Simulation summary

Crystal	System	Method	Mean bond length ⟨d(Fe–N)⟩ [Å]	Closest intermolecular H···H contact [Å]	Shortest intermolecular d(C···H) [Å]	Closest intermolecular C···C contact [Å]
solid Fe(tBu-dad)2	molecular crystal, space group Pnma, 4 formula units per primitive cell	rev-vdW-DF2	1.877	2.22	2.83	3.73